Within HSE06-D3(BJ)//r²SCAN+rVV10, methoxo(methyl)bis(methylcyclopentadienyl)hafnium adsorbed on amorphous SiO2 with 4.1×10¹⁴ OH/cm² (1.45 nm² cell) (remark: not checked against measurements; one patch of a glass that a learned potential made; the reference surface relaxed to a lower form; the slab has a lower form) is found to have a molecular adsorption energy (negative if bound) of -1.70 eV. Within optB88-vdW//r²SCAN+rVV10, H2 adsorbed on a full inhibitor layer of ethanethiol (bound by EtSH + OH* → C2H5S* + H2O; 4.5 per nm²) on amorphous Al2O3 with 7.2×10¹⁴ OH/cm² (1.11 nm² cell) (remark: r2SCAN+rVV10 missed its lab check on layers' densities and losses; one patch of a glass that a learned potential made; the slab has a lower form) is found to have a molecular adsorption energy (negative if bound) of -0.07 eV. Within RPBE//r²SCAN+rVV10, benzoic acid adsorbed on clean W(110) surface (1.13 nm² cell) (remark: not checked against measurements) is found to have a molecular adsorption energy (negative if bound) of -1.48 eV. H2 adsorbed on β-Si3N4(0001) with 6.0 OH and 6.0 NH per nm², carrying the product of O-H* + MoF6 → O-MoF5* + HF (1.50 nm² cell) was studied in HSE06-D3(BJ)//r²SCAN+rVV10 (remark: not checked against measurements; the slab has a lower form), where its molecular adsorption energy (negative if bound) equals -0.06 eV. Within optB88-vdW//r²SCAN+rVV10, RuO4 adsorbed on a full inhibitor layer of butylamine (bound by BuNH2 → C4H10N* + ½ H2; 6.1 per nm²) on clean Cu(111) surface (1.48 nm² cell) (remark: not checked against measurements; it binds more strongly between the inhibitors; the adsorbed precursor is ionized, so this holds only at about one per cell) is found to have a molecular adsorption energy (negative if bound) of -0.85 eV. Within RPBE//r²SCAN+rVV10, dicarbonyl(cyclopentadienyl)(ethyl)ruthenium adsorbed on clean Ru(0001) surface (1.01 nm² cell) (remark: not checked against measurements) is found to have a molecular adsorption energy (negative if bound) of -0.23 eV. HfI4 adsorbed on clean TiN(100) surface (1.16 nm² cell) was studied in optB88-vdW//r²SCAN+rVV10 (remark: not checked against measurements), where its molecular adsorption energy (negative if bound) equals -3.59 eV. Trimethylgallium adsorbed on amorphous HfO2 with 6.7×10¹⁴ OH/cm² (1.19 nm² cell) was studied in rev-vdW-DF2//r²SCAN+rVV10 (remark: not checked against measurements; one patch of a glass that a learned potential made), where its molecular adsorption energy (negative if bound) equals -0.89 eV. Within r²SCAN+rVV10, tetrakis(dimethylamido)molybdenum adsorbed on a full inhibitor layer of aniline (bound by aniline → C6H6N* + ½ H2; 2.6 per nm²), less one molecule per cell, on bare Mo(110) (1.54 nm² cell) (remark: not checked against measurements; its electronic state is in doubt) is found to have a molecular adsorption energy (negative if bound) of -1.01 eV.